DFT results

Compound & Symmetry & Functional & Result \\
\hline
RbLiHfSe$_{3}$ & Cmcm, #63 & r2SCAN+rVV10 & electron mass (along a) 0.32 m_e; electron mass (along c) 0.43 m_e; electron mass (along b) 18 m_e \\
U$_{4}$CoGa$_{12}$ & Im-3m, #229 & r2SCAN & mean Bader charge (U) 1.24 e; mean Bader charge (Co) -0.45 e; mean Bader charge (Ga) -0.37 e \\